Within HSE06 on r²SCAN geometries, an O atom (neighbours In at 2.22 Å (which has 6 O), In at 2.22 Å (5 O), In at 2.25 Å (6 O), In at 2.29 Å (5 O); 2.43 Å from the defect) at an O vacancy (charge +2; the missing O was bonded to 3 In; nearest metals In at 2.3 Å, In at 2.4 Å, In at 2.4 Å, In at 3.2 Å and In at 3.5 Å) in In-Zn-O in the amorphous phase (In:Zn at. ratio 5:1) (remark: such values missed their lab check; a learned potential made the glass) is found to have a ¹⁷O QCC (C_Q) of -2.78 MHz and an electric-field-gradient (EFG) asymmetry η of 0.65.
Within LAK on r²SCAN geometries, an O atom (bonded to 1 In, 1 Ga and 2 Zn; 3.72 Å from the defect) at an O vacancy holding one H (charge -1; as H on metal; the missing O was bonded to 1 Ga and 2 Zn; nearest metals Zn at 1.2 Å, Zn at 1.8 Å, Ga at 1.9 Å, Zn at 3.3 Å and Ga at 3.8 Å) in low-density a-InGaZnO$_4$ (ρ = 5.53 g/cm³) (remark: such values missed their lab check; a learned potential made the glass; it may ionize in a larger cell; metals trap two of the electrons, and in HSE06 such forms are almost never as stable as charge +1) is found to have a ¹⁷O QCC (C_Q) of -2.83 MHz.
Within LAK on r²SCAN geometries, an O atom (bonded to 3 Ga at 1.83 to 2.00 Å) in In-Ga-O in the amorphous phase (In:Ga at. ratio 1:5) (sample 7, generated by quenching, no defect introduced) (remark: such values missed their lab check; a learned potential made the glass) is found to have a ¹⁷O QCC (C_Q) of 4.42 MHz.
An O atom (bonded to 2 In and 1 Ga; 3.08 Å from the defect) at interstitial H (charge -1; as a hydroxyl; nearest metals Ga at 2.3 Å, Ga at 2.5 Å, In at 2.5 Å, In at 3.2 Å and In at 3.2 Å) in In-Ga-O in the amorphous phase (In:Ga at. ratio 1:1) was studied in r²SCAN (remark: such values missed their lab check; a learned potential made the glass; metals trap two of the electrons, and in HSE06 such forms are almost never as stable as charge +1; includes a lasting rearrangement of the glass), where its ¹⁷O QCC (C_Q) equals 5.75 MHz and its electric-field-gradient (EFG) asymmetry η equals 0.46.
An O atom (bonded to 1 In and 2 Zn; 2.54 Å from the defect) at interstitial H (charge -1; as H on metal; nearest metals In at 1.8 Å, Zn at 1.8 Å, Zn at 2.8 Å, Zn at 2.9 Å and Zn at 3.0 Å) in In-Zn-O in the amorphous phase (In:Zn at. ratio 1:5) was studied in r²SCAN (remark: such values missed their lab check; a learned potential made the glass; usually not the lowest form at this charge), where its ¹⁷O QCC (C_Q) equals 3.01 MHz and its electric-field-gradient (EFG) asymmetry η equals 0.63.
An O atom (bonded to 2 In and 2 Zn; 3.72 Å from the defect) at interstitial H (charge +1; as a hydroxyl; nearest metals Ga at 2.4 Å, Ga at 2.5 Å, In at 2.6 Å, Ga at 2.7 Å and In at 3.0 Å) in amorphous InGaZnO_x (In/Ga/Zn molar ratio 1/2/1) was studied in HSE06 on r²SCAN geometries (remark: such values missed their lab check; a learned potential made the glass; the sign means little, as η is near 1), where its ¹⁷O QCC (C_Q) equals 2.01 MHz.
An O atom (bonded to 1 Ga and 3 Zn; 3.04 Å from the defect) at an O vacancy (charge 0; the missing O was bonded to 1 Ga and 2 Zn; nearest metals Zn at 1.4 Å, Ga at 1.7 Å, Zn at 1.9 Å, Ga at 3.1 Å and Ga at 3.4 Å) in Ga-Zn-O in the amorphous phase (Ga:Zn at. ratio 1:1) was studied in r²SCAN (remark: such values missed their lab check; a learned potential made the glass), where its ¹⁷O QCC (C_Q) equals 2.99 MHz and its electric-field-gradient (EFG) asymmetry η equals 0.55.
An O atom (bonded to 1 In and 2 Zn; to 1 In and 3 Zn without the defect; 2.67 Å from the defect) at an O vacancy holding one H (charge +1; as H on metal; the missing O was bonded to 1 In and 3 Zn; nearest metals Zn at 1.8 Å, Zn at 1.8 Å, Zn at 2.0 Å, In at 2.4 Å and Ga at 3.6 Å) in amorphous InGaZnO_x (In/Ga/Zn molar ratio 1/1/4) was studied in HSE06 on r²SCAN geometries (remark: such values missed their lab check; a learned potential made the glass), where its ¹⁷O QCC (C_Q) equals -5.38 MHz.
An O atom (bonded to 1 In and 2 Ga; 3.57 Å from the defect) at an O vacancy (charge 0; the missing O was bonded to 1 In and 2 Ga; nearest metals Ga at 1.3 Å, In at 1.9 Å, Ga at 2.0 Å, Zn at 3.3 Å and Ga at 3.4 Å) in amorphous InGaZnO_x (In/Ga/Zn molar ratio 1/4/1) was studied in r²SCAN (remark: such values missed their lab check; a learned potential made the glass), where its ¹⁷O QCC (C_Q) equals 5.22 MHz and its electric-field-gradient (EFG) asymmetry η equals 0.23.
An O atom (bonded to 4 Zn; 3.23 Å from the defect) at an O vacancy (charge 0; the missing O was bonded to 2 In and 2 Zn; nearest metals In at 1.7 Å, Zn at 1.7 Å, In at 2.4 Å, Zn at 2.7 Å and Zn at 3.1 Å) in amorphous InGaZnO_x (In/Ga/Zn molar ratio 5/1/6) was studied in LAK on r²SCAN geometries (remark: such values missed their lab check; a learned potential made the glass), where its ¹⁷O QCC (C_Q) equals 2.09 MHz.
Within LAK on r²SCAN geometries, an O atom (bonded to 2 In and 1 Ga at 1.79 to 2.22 Å) in amorphous In-Ga-Zn oxide (In:Ga:Zn = 4:1:1) (defect-free, quenched sample 5) (remark: such values missed their lab check; a learned potential made the glass; the sign means little, as η is near 1) is found to have a ¹⁷O QCC (C_Q) of -3.31 MHz.
An O atom (bonded to 3 In; 2.31 Å from the defect) at interstitial H (charge -1; as a hydroxyl; nearest metals Ga at 2.6 Å, In at 2.7 Å, In at 2.8 Å, In at 3.0 Å and In at 3.4 Å) in amorphous In-Ga-Zn oxide (In:Ga:Zn = 3:2:1) was studied in LAK on r²SCAN geometries (remark: such values missed their lab check; a learned potential made the glass; it may ionize in a larger cell; metals trap two of the electrons, and in HSE06 such forms are almost never as stable as charge +1), where its ¹⁷O QCC (C_Q) equals 4.03 MHz.
Within LAK on r²SCAN geometries, an O atom (bonded to 3 Ga; 2.65 Å from the defect) at an O vacancy holding one H (charge +1; as H on metal; the missing O was bonded to 3 Ga; nearest metals Ga at 1.9 Å, Ga at 2.0 Å, Ga at 2.4 Å, Ga at 2.8 Å and Ga at 3.6 Å) in amorphous Ga2O3 (remark: such values missed their lab check; a learned potential made the glass) is found to have a ¹⁷O QCC (C_Q) of 5.64 MHz.
Within r²SCAN, an O atom (bonded to 3 In and 1 Ga; 3.79 Å from the defect) at two interstitial H from a split H2 (charge 0; as one H on metal and a hydroxyl; the metals nearest to either H are Zn at 1.6 Å, Zn at 1.9 Å, Ga at 2.3 Å, Zn at 2.5 Å and In at 2.7 Å) in amorphous InGaZnO_x (In/Ga/Zn molar ratio 3/1/2) (remark: such values missed their lab check; a learned potential made the glass; includes a lasting rearrangement of the glass; the sign means little, as η is near 1) is found to have a ¹⁷O QCC (C_Q) of -3.07 MHz and an electric-field-gradient (EFG) asymmetry η of 0.94.
An O atom (bonded to 1 In and 3 Zn; 3.08 Å from the defect) at interstitial H (charge -1; as H on metal; nearest metals Zn at 1.8 Å, In at 1.9 Å, In at 2.3 Å, Zn at 2.8 Å and Zn at 3.2 Å) in amorphous In-Zn oxide (In:Zn = 1:2) was studied in HSE06 on r²SCAN geometries (remark: such values missed their lab check; a learned potential made the glass; usually not the lowest form at this charge; includes a lasting rearrangement of the glass), where its ¹⁷O QCC (C_Q) equals -1.62 MHz.
Within r²SCAN, an O atom (bonded to 4 Zn; 3.08 Å from the defect) at an O vacancy with one H 2.6 Å away (charge -1; as H on metal; the missing O was bonded to 1 Ga and 2 Zn; the metals nearest to the vacant site are Zn at 1.4 Å, Zn at 1.5 Å, Zn at 1.8 Å, Ga at 2.5 Å and Zn at 2.9 Å) in Ga-Zn-O in the amorphous phase (Ga:Zn at. ratio 1:5) (remark: such values missed their lab check; a learned potential made the glass; it may ionize in a larger cell; metals trap two of the electrons, and in HSE06 such forms are almost never as stable as charge +1) is found to have a ¹⁷O QCC (C_Q) of -1.80 MHz and an electric-field-gradient (EFG) asymmetry η of 0.87.
An O atom (bonded to 1 In and 2 Ga; to 2 In and 1 Ga without the defect; 1.54 Å from the defect) at an O vacancy (charge +2; the missing O was bonded to 3 Ga; nearest metals Ga at 2.1 Å, Ga at 2.4 Å, Ga at 2.5 Å, In at 3.2 Å and Ga at 3.3 Å) in In-Ga-O in the amorphous phase (In:Ga at. ratio 1:2) was studied in HSE06 on r²SCAN geometries (remark: such values missed their lab check; a learned potential made the glass), where its ¹⁷O QCC (C_Q) equals 5.29 MHz.
Within LAK on r²SCAN geometries, an O atom (bonded to 3 In and 1 Zn; 2.75 Å from the defect) at an O vacancy holding one H (charge +1; as H on metal; the missing O was bonded to 3 In and 1 Zn; nearest metals In at 2.1 Å, Zn at 2.4 Å, In at 2.6 Å, In at 2.7 Å and In at 3.0 Å) in In-Zn-O in the amorphous phase (In:Zn at. ratio 2:1) (remark: such values missed their lab check; a learned potential made the glass; includes a lasting rearrangement of the glass) is found to have a ¹⁷O QCC (C_Q) of 0.59 MHz.
Within r²SCAN with semicore states, an O atom (bonded to 1 Ga and 2 Zn at 1.87 to 1.95 Å) in amorphous Ga-Zn oxide (Ga:Zn = 2:1) (defect-free, quenched sample 8) (remark: such values missed their lab check; a learned potential made the glass) is found to have a ¹⁷O QCC (C_Q) of 5.19 MHz.
Within r²SCAN, an O atom (bonded to 3 In; 2.80 Å from the defect) at an O vacancy holding two H (charge 0; as two H on metals; the missing O was bonded to 1 In and 2 Ga; nearest metals Ga at 2.0 Å, Ga at 2.2 Å, In at 2.7 Å, In at 3.4 Å and In at 3.6 Å) in amorphous InGaZnO_x (In/Ga/Zn molar ratio 3/1/1) (remark: such values missed their lab check; a learned potential made the glass) is found to have a ¹⁷O QCC (C_Q) of 4.38 MHz and an electric-field-gradient (EFG) asymmetry η of 0.45.
Within LAK on r²SCAN geometries, an O atom (bonded to 2 In and 2 Ga; to 1 In and 2 Ga without the defect; 2.95 Å from the defect) at an O vacancy holding one H (charge -1; as H on metal; the missing O was bonded to 3 In; nearest metals In at 1.8 Å, In at 2.3 Å, In at 2.5 Å, Zn at 2.9 Å and Ga at 3.0 Å) in amorphous InGaZnO_x (In/Ga/Zn molar ratio 2/3/1) (remark: such values missed their lab check; a learned potential made the glass; metals trap two of the electrons, and in HSE06 such forms are almost never as stable as charge +1) is found to have a ¹⁷O QCC (C_Q) of -3.26 MHz.
Within HSE06 on r²SCAN geometries, an O atom (bonded to 2 Ga and 1 Zn; 3.98 Å from the defect) at an O vacancy (charge 0; the missing O was bonded to 3 Ga; nearest metals Ga at 1.5 Å, Ga at 1.7 Å, Ga at 2.4 Å, Ga at 3.1 Å and Ga at 3.4 Å) in Ga-Zn-O in the amorphous phase (Ga:Zn at. ratio 5:1) (remark: such values missed their lab check; a learned potential made the glass; the sign means little, as η is near 1) is found to have a ¹⁷O QCC (C_Q) of -5.32 MHz.
An O atom (bonded to 1 In and 3 Zn; 2.16 Å from the defect) at an O vacancy (charge +2; the missing O was bonded to 3 In and 1 Zn; nearest metals In at 2.2 Å, Zn at 2.4 Å, In at 2.4 Å, In at 2.5 Å and Zn at 2.8 Å) in amorphous InGaZnO_x (In/Ga/Zn molar ratio 2/1/3) was studied in r²SCAN (remark: such values missed their lab check; a learned potential made the glass), where its ¹⁷O QCC (C_Q) equals 2.12 MHz and its electric-field-gradient (EFG) asymmetry η equals 0.41.
An O atom (bonded to 2 In and 1 Ga at 1.85 to 2.11 Å) in amorphous In-Ga oxide (In:Ga = 3:1) (defect-free, quenched sample 8) was studied in r²SCAN with semicore states (remark: such values missed their lab check; a learned potential made the glass), where its ¹⁷O QCC (C_Q) equals 5.75 MHz.
Within r²SCAN, an O atom (bonded to 3 In and 1 Ga; 3.49 Å from the defect) at an O vacancy holding one H (charge -1; as H on metal; the missing O was bonded to 2 In and 2 Ga; nearest metals In at 1.6 Å, In at 2.0 Å, Ga at 2.2 Å, Ga at 3.0 Å and Ga at 3.3 Å) in In-Ga-O in the amorphous phase (In:Ga at. ratio 2:1) (remark: such values missed their lab check; a learned potential made the glass; it may ionize in a larger cell; metals trap two of the electrons, and in HSE06 such forms are almost never as stable as charge +1; includes a lasting rearrangement of the glass) is found to have a ¹⁷O QCC (C_Q) of -2.48 MHz and an electric-field-gradient (EFG) asymmetry η of 0.17.
Within HSE06 on r²SCAN geometries, an O atom (bonded to 2 Ga and 2 Zn; to 1 Ga and 2 Zn without the defect; 3.59 Å from the defect) at an O vacancy holding one H (charge -1; as H on metal; the missing O was bonded to 4 Zn; nearest metals Zn at 1.6 Å, Zn at 1.8 Å, Zn at 1.8 Å, Zn at 2.3 Å and Zn at 3.1 Å) in amorphous InGaZnO_x (In/Ga/Zn molar ratio 1/3/6) (remark: such values missed their lab check; a learned potential made the glass; metals trap two of the electrons, and in HSE06 such forms are almost never as stable as charge +1) is found to have a ¹⁷O QCC (C_Q) of -2.56 MHz.
Within HSE06 on r²SCAN geometries, an O atom (bonded to 3 In and 1 Zn; 3.78 Å from the defect) at interstitial H (charge -1; as H on metal; nearest metals Zn at 1.6 Å, Zn at 1.7 Å, Zn at 2.7 Å, In at 2.9 Å and Zn at 3.2 Å) in amorphous In-Zn oxide (In:Zn = 1:3) (remark: such values missed their lab check; a learned potential made the glass; usually not the lowest form at this charge; includes a lasting rearrangement of the glass) is found to have a ¹⁷O QCC (C_Q) of 2.36 MHz.
An O atom (bonded to 3 In; to 4 In without the defect; 1.56 Å from the defect) at interstitial H (charge -1; as a hydroxyl; nearest metals In at 2.5 Å, In at 2.6 Å, In at 2.8 Å, In at 2.9 Å and In at 3.3 Å) in amorphous In$_2$O$_3$ was studied in HSE06 on r²SCAN geometries (remark: such values missed their lab check; a learned potential made the glass; it may ionize in a larger cell; metals trap two of the electrons, and in HSE06 such forms are almost never as stable as charge +1), where its ¹⁷O QCC (C_Q) equals 2.28 MHz.
An O atom (bonded to 2 In and 2 Zn at 2.00 to 2.16 Å) in In-Zn-O in the amorphous phase (In:Zn at. ratio 1:1) (sample 5, generated by quenching, no defect introduced) was studied in r²SCAN with semicore states (remark: such values missed their lab check; a learned potential made the glass), where its ¹⁷O QCC (C_Q) equals 2.94 MHz.
An O atom (bonded to 2 In and 2 Zn; 3.33 Å from the defect) at an O vacancy (charge +2; the missing O was bonded to 1 In, 2 Ga and 1 Zn; nearest metals In at 1.9 Å, Ga at 2.2 Å, Zn at 2.2 Å, Ga at 2.3 Å and Zn at 2.9 Å) in amorphous InGaZnO_x (In/Ga/Zn molar ratio 2/1/1) was studied in LAK on r²SCAN geometries (remark: such values missed their lab check; a learned potential made the glass), where its ¹⁷O QCC (C_Q) equals 3.16 MHz.